Simulation summary

C4O2Se4 [P21/c] | HSE06+D3 | calculated bandgap: 3.5 eV
Fe6SnSi [P4/mmm], +3.6% uniaxial strain along [110], other dimensions held | DFT-PBEsol | calculated bandgap: 0.0 eV
MgAgInSe2S [P1], ordered P1 structure with 50% unlike-atom pairs | DFT-r2SCAN | atomic volume: 26 Å³/atom
Cs2BaSrTe2F2 [P4mm], 4.5 GPa | SCAN0 | calculated direct band gap: 2.599 eV
Ta8Ni3Pt [P422] | r²SCAN-L | electronic density of states near the Fermi level (within about 0.4 eV): 0.862 states/eV per atom
Au3TaTe4 [P-42m], +2% equibiaxial strain in (001), other strain components zero | DFT-r2SCAN | average nearest-neighbour interatomic distance: 2.725 Å | minimum distance from Ta to its nearest neighbors: 2.660 Å | d_max from Ta to its first coordination shell: 3.038 Å
Ti4PtGa [I422], +2.4% equibiaxial strain in (110) | DFT-r2SCAN | electronic density of states near the Fermi level (within about 0.2 eV): 1.205 states/eV per atom | E_strain: 5.658 meV atom⁻¹ | average in-plane stress (tensile positive): 2.387 GPa
Lu2NBi [P4/nmm], at 2 GPa | PET-OMat-S (machine-learned potential) | atomic volume: 22 Å³/atom
CH7N7O4 [Pc], 4 GPa | HSE06+D3(BJ) (remark: doubtful) | m_h* (harmonic average over directions): 4.668 m₀
Cd6SSeTe4 [Cm] | DFT-HSE06 | calculated direct band gap: 1.612 eV
CeNiCd [P-62m] | DFT-r2SCAN (remark: doubtful: it includes the strain energy of another functional's geometry) | E_form: -0.3 eV/atom
BaCu2Ga5 [Immm] | DFT-r2SCAN | bulk elastic modulus: 67 GPa
NbRh8 [I4/mmm] | DFT-r2SCAN | atomic volume: 14 Å³/atom
Ti2WAl2 [C2/m] | DFT-PBEsol | atomic volume: 16 Å³/atom
LuZrFeGe2 [C2/m] | DFT-r2SCAN | calculated density: 8.855 g/cm3 | average nearest-neighbour interatomic distance: 2.521 Å | unit-cell parameter a: 10.13 Å | cell parameter along the b axis: 4.040 Å | lattice parameter c: 9.820 Å | β (conventional cell): 119.3 °
Ti2PSb [P63/mmc], uniaxial strain ε = -2% along [11-20] | DFT-PBEsol | R(589 nm): 42.69 % | index of refraction n for 589 nm light: 3.101 | optical extinction coefficient at a wavelength of 589 nm: 2.197 | index of refraction n for 193 nm light: 1.700 | optical extinction coefficient at a wavelength of 193 nm: 2.399